First-principles data

We ran PBEsol+DMFT on LaRh2Si2N (I4/mmm) and found that its largest persistent d-electron local moment in the paramagnet is 0.014 μB, its instantaneous d-shell moment (maximum over sites) is 1.158 μB and its mass enhancement factor is 1.034.

We ran DFT (r2SCAN) on Mg2TiAl (P4/mmm) (constrained to the Mg2TiSn lattice) and found that its D(E) averaged from about 0.2 eV below to about 0.2 eV above E_F is 0.582 states/eV per atom, its Fermi velocity averaged over the Fermi surface is 3.797 10⁵ m/s, its unscreened plasma energy averaged over polarisation directions is 3.712 eV, its basal-plane Drude plasma energy ħω_p is 3.887 eV, its Drude plasma energy ħω_p along the c axis is 3.334 eV and its direction-averaged ρλ is 16.84 10⁻¹⁶ Ω m².